Calculated properties

Ru(0001) fully covered with fcc-site H, surface Ru atom (bonded to 3 H and 9 Ru, and to Al of the adsorbate; 0.1 Å above the adsorbate-free surface's top heavy atom) beside intact adsorbed Al(NMe2)3, 0.99 nm⁻² coverage / r²SCAN on r²SCAN+rVV10 geometries (remark: a bond of the surface opens) / ground-state partial charge on Ru from Bader analysis -0.11 e / Ru Bader charge (core-hole state, incl. hole charge) -0.41 e